| crystal | space group | functional | field gradient Vzz (Mg) [×10²¹ V/m²] | field gradient's asymmetry (Mg) | quadrupole coupling size (Mg) [MHz] | highest NQR line (Mg) [MHz] | field gradient Vzz (Fe) [×10²¹ V/m²] | field gradient's asymmetry (Fe) |
|---|---|---|---|---|---|---|---|---|
| MgFeGe₄ | No. 140 | DFT-r2SCAN | -2.01 | 0.00 | 9.67 | 2.90 | -0.88 | 0.00 |